Simulation summary

Task: estimate the PBEsol ΔSCF on r2SCAN+rVV10 geometries result for a surface Ru atom (bonded to 9 Ru, and to C of the adsorbate; level with the adsorbate-free surface's top heavy atom; one of 2 alike) beside reacted W(CO)6 (split into C5O5W (on Ru) and CO (on Ru)) on clean (0001) surface of ruthenium (adsorbed at a surface density of 0.99 × 10¹⁴ per cm²) (remark: its lab check passed, but had no case like this; other products may be lower).
Answer: Ru 3d5/2 binding energy (referenced to the Fermi level, calibrated to one measured line) 279.62 eV and Ru 3d5/2 BE shift from the substrate signal -0.37 eV